At the LAK on r2SCAN geometries level, a Ga atom (neighbours O at 1.86, 1.87 and 1.98 Å; H at 1.54 Å; nearest metal Ga at 2.83 Å; 1.54 Å from the defect) at interstitial H (charge -1; as H on metal; nearest metals Ga at 1.5 Å, Ga at 3.3 Å, Zn at 3.3 Å, Ga at 3.3 Å and Ga at 3.4 Å) in amorphous gallium zinc oxide with an atomic Ga:Zn ratio of 2:1 (remark: such values missed their lab check; a learned potential made the glass; usually not the lowest form at this charge; includes a lasting rearrangement of the glass) shows a quadrupole coupling C_Q of ⁷¹Ga of -33.0 MHz and a field-gradient asymmetry η of 0.81.
According to r2SCAN, a Ga atom (bonded to 4 O at 1.80 to 1.88 Å) in amorphous indium gallium oxide with an atomic In:Ga ratio of 1:5 (defect-free quenched configuration #6) (remark: such values missed their lab check; a learned potential made the glass) has a quadrupole coupling C_Q of ⁷¹Ga of -15.6 MHz and a field-gradient asymmetry η of 0.71.
At the LAK on r2SCAN geometries level, a Ga atom (bonded to 4 O; 2.61 Å from the defect) at interstitial H (charge -1; as a hydroxyl; nearest metals Ga at 2.4 Å, Ga at 2.6 Å, In at 2.7 Å, Ga at 2.9 Å and In at 2.9 Å) in amorphous indium gallium oxide with an atomic In:Ga ratio of 1:2 (remark: such values missed their lab check; a learned potential made the glass; metals trap two of the electrons, and in HSE06 such forms are almost never as stable as charge +1; includes a lasting rearrangement of the glass) shows a quadrupole coupling C_Q of ⁷¹Ga of 20.7 MHz.
At the r2SCAN level, a Ga atom (bonded to 5 O; 3.61 Å from the defect) at an O vacancy holding one H (charge -1; as H on metal; the missing O was bonded to 2 Ga and 2 Zn; nearest metals Zn at 1.6 Å, Ga at 1.8 Å, Ga at 2.1 Å, Zn at 2.2 Å and Ga at 3.2 Å) in amorphous gallium zinc oxide with an atomic Ga:Zn ratio of 5:1 (remark: such values missed their lab check; a learned potential made the glass; metals trap two of the electrons) shows a quadrupole coupling C_Q of ⁷¹Ga of 20.0 MHz and a field-gradient asymmetry η of 0.74.